First-principles data

With MS-PBEl, we obtain for a GaAl<sub>3</sub>N<sub>2</sub>P<sub>2</sub>(010) slab (Cm, monoclinic) (6.9 Å film) (remark: doubtful: it includes the strain energy of another functional's geometry) a surface energy per unit area of 0.3 J m⁻².
With GGA-PBEsol, we obtain for a ZrTa<sub>5</sub>Ru<sub>6</sub>(001) slab (P2/m, monoclinic) (13.6 Å film) a surface energy per unit area of 2.4 J m⁻².
With PET-OMat-S (machine-learned potential), we obtain for the (10-10) surface of ScGaN2 (R-3m) (4.5 Å film) a surface energy per unit area of 1.9 J m⁻².
Calculations on an In<sub>3</sub>Ga<sub>2</sub>AsSb<sub>4</sub>(010) slab (Cm, monoclinic) (8.9 Å film) with r²SCAN+rVV10+SOC (remark: doubtful: it includes the strain energy of another functional's geometry) yield a surface energy per unit area of 0.6 J m⁻².
Calculations on a KScSeTe(11-20) slab (R3m, rhombohedral) (4.1 Å film) with HSE yield a surface energy per unit area of 0.3 J m⁻².
Calculations on the (100) surface of Ba8La (I4/mmm) (12.6 Å film) with r²SCAN yield a surface energy per unit area of 0.4 J m⁻².
Calculations on the (100) surface of La5NiTe2 (Pbam) (12.1 Å film) with HISS (remark: doubtful: it includes the strain energy of another functional's geometry) yield a surface energy per unit area of 0.6 J m⁻².
With r²SCAN, we obtain for a FeCo<sub>3</sub>Pd<sub>2</sub>(10-10) slab (P-3m1, trigonal) (9.1 Å film) a surface energy per unit area of 1.9 J m⁻².
With optPBE-vdW, we obtain for an Ag<sub>2</sub>ZnIn<sub>2</sub>S<sub>5</sub>(010) slab (Cm, monoclinic) (6.0 Å film) (remark: doubtful: it includes the strain energy of another functional's geometry) a surface energy per unit area of 0.6 J m⁻².
With HSE, we obtain for the (111) surface of Co8N (Fm-3m) (16.4 Å film) (remark: doubtful: it includes the strain energy of another functional's geometry) a surface energy per unit area of 1.6 J m⁻².
Calculations on a ScCuIn(11-20) slab (P6<sub>3</sub>/mmc, hexagonal) (9.0 Å film) with r²SCAN+SOC (remark: doubtful: it includes the strain energy of another functional's geometry) yield a surface energy per unit area of 1.4 J m⁻².
With r²SCAN+rVV10, we obtain for a Sc<sub>3</sub>RhGaAl<sub>2</sub>Sn<sub>2</sub>(010) slab (Amm2, orthorhombic) (12.0 Å film) a surface energy per unit area of 1.3 J m⁻².
With r²SCAN+SOC, we obtain for the (100) surface of Au3Ag2In (Pmmn) (7.2 Å film) (remark: doubtful: it includes the strain energy of another functional's geometry) a surface energy per unit area of 0.8 J m⁻².
Calculations on a BaMgAg<sub>2</sub>In(100) slab (I-4m2, tetragonal) (9.0 Å film) with r²SCAN yield a surface energy per unit area of 0.7 J m⁻².
With vdW-DF3-opt2, we obtain for an In<sub>2</sub>Au<sub>2</sub>Sn(0001) slab (P-3m1, trigonal) (12.8 Å film) (remark: doubtful: it includes the strain energy of another functional's geometry) a surface energy per unit area of 0.4 J m⁻².
With BLYP, we obtain for the (110) surface of W3MoCr2 (P4/mmm) (4.3 Å film) (remark: doubtful: it includes the strain energy of another functional's geometry) a surface energy per unit area of 2.4 J m⁻².
Calculations on a Hf<sub>2</sub>Mo<sub>3</sub>Si<sub>4</sub>(010) slab (P2<sub>1</sub>/c, monoclinic) (10.0 Å film) with r²SCAN yield a surface energy per unit area of 2.4 J m⁻².
With MACE-MPA-0 (machine-learned potential), we obtain for a V<sub>3</sub>Mn(110) slab (Fm-3m, cubic) (8.2 Å film) a surface energy per unit area of 2.6 J m⁻².
Calculations on a Ti<sub>2</sub>Al(10-10) slab (P-62m, hexagonal) (17.3 Å film) with SG4 (remark: doubtful: it includes the strain energy of another functional's geometry) yield a surface energy per unit area of 2.0 J m⁻².
With r²SCAN, we obtain for a Lu<sub>4</sub>Hf<sub>3</sub>O<sub>12</sub>(001) slab (P-1, triclinic) (12.4 Å film) a surface energy per unit area of 1.8 J m⁻².
With PET-OMAD-S (machine-learned potential), we obtain for a RuN<sub>2</sub>(001) slab (Pnnm, orthorhombic) (5.3 Å film) a surface energy per unit area of 1.8 J m⁻².
Calculations on the (001) surface of LuPb2 (I4/mmm) (11.0 Å film) with HSE (remark: doubtful: it includes the strain energy of another functional's geometry) yield a surface energy per unit area of 0.4 J m⁻².
Calculations on a La<sub>6</sub>AuAg<sub>2</sub>(10-11) slab (P-3m1, trigonal) (8.5 Å film) with GGA-PBEsol yield a surface energy per unit area of 0.9 J m⁻².
Calculations on the (100) surface of LaCu2P2 (I4/mmm) (5.8 Å film) with r²SCAN yield a surface energy per unit area of 1.4 J m⁻².
Calculations on a Rb<sub>2</sub>SrSnTe<sub>4</sub>(001) slab (I-42m, tetragonal) (11.9 Å film) with DFT-LDA (remark: doubtful: it includes the strain energy of another functional's geometry) yield a surface energy per unit area of 0.5 J m⁻².
In experiments on CeO2 (Fm-3m), the mean surface energy is 0.86 J/m² (surface enthalpy, hydrated surface, averaged over facets, calorimetry on nanoparticles). With HSE, we obtain for the (111) surface of ceria (CeO2) (Fm-3m) (15.6 Å film) a surface energy per unit area of 0.8 J m⁻².
With vdW-DF-cx, we obtain for a Ba<sub>3</sub>LaO<sub>4</sub>(010) slab (C2/m, monoclinic) (3.8 Å film) (remark: doubtful: it includes the strain energy of another functional's geometry) a surface energy per unit area of 0.9 J m⁻².
Calculations on a CoNi<sub>5</sub>(001) slab (P2/m, monoclinic) (6.0 Å film) with PBEsol+SOC yield a surface energy per unit area of 2.2 J m⁻².
Calculations on the (110) surface of SrSb2 (P21/m) (9.5 Å film) with HSE (remark: doubtful: it includes the strain energy of another functional's geometry) yield a surface energy per unit area of 0.5 J m⁻².
With MACE-MPA-0 (machine-learned potential), we obtain for the (100) surface of LaAgOSe (P4/nmm) (10.2 Å film) a surface energy per unit area of 0.8 J m⁻².
With vdW-DF3-opt1, we obtain for a VMoP<sub>2</sub>(10-10) slab (P-3m1, trigonal) (8.1 Å film) (remark: doubtful: it includes the strain energy of another functional's geometry) a surface energy per unit area of 2.0 J m⁻².
With HSE, we obtain for a La<sub>2</sub>Sb(101) slab (P4/nmm, tetragonal) (8.2 Å film) (remark: doubtful: it includes the strain energy of another functional's geometry) a surface energy per unit area of 0.9 J m⁻².